Calculated properties

| compound | case | theory | remark | ¹⁷O quadrupole coupling C_Q (eQV_zz/h) [MHz] | quadrupolar asymmetry parameter η_Q |
|---|---|---|---|---|---|
| amorphous InGaZnO4 quenched at 270 K/ps | O atom (bonded to 1 In, 1 Ga and 1 Zn; 2.69 Å from the defect) at an O vacancy holding one H (charge -1; as H on metal; the missing O was bonded to 2 In, 1 Ga and 1 Zn; nearest metals Ga at 1.8 Å, Zn at 1.9 Å, In at 2.3 Å, In at 3.5 Å and In at 3.6 Å) | r²SCAN | such values missed their lab check; a learned potential made the glass; metals trap two of the electrons, and in HSE06 such forms are almost never as stable as charge +1; includes a lasting rearrangement of the glass | 2.39 | 0.79 |